compound & symmetry & case & theory & remark & surface energy per unit area [J m-2] \\
\hline
monoclinic In4NP2As(010) & #8 & 6.0 Å thick film & PET-MAD-S 1.6 (machine-learned potential) & - & 0.70 \\
rhombohedral CoPdGe2Si2(11-20) & #160 & 5.9 Å thick film & SG4 & doubtful: it includes the strain energy of another functional's geometry & 1.34 \\
orthorhombic CdHgSSe(100) & #31 & 4.2 Å thick film & HISS & doubtful: it includes the strain energy of another functional's geometry & 0.21 \\
CaCu2GeS4 & I-42m & (100) surface, 11.6 Å film & PBEsol & - & 0.71 \\
Rb2AcOsO6 & Fm-3m & (110) surface, 12.3 Å film & SevenNet-l3i5 (machine-learned potential) & - & 0.70 \\
SrRh2Sn2 & P4/nmm & (100) surface, 4.5 Å film & optPBE-vdW & doubtful: it includes the strain energy of another functional's geometry & 0.90 \\
tetragonal Cs2GeF2Cl4(100) & #139 & 14.0 Å thick film & LDA & doubtful: it includes the strain energy of another functional's geometry & 0.13 \\
HfZr3Sb2P2 & P3m1 & (11-20) surface, 5.7 Å film & PBEsol & - & 1.71 \\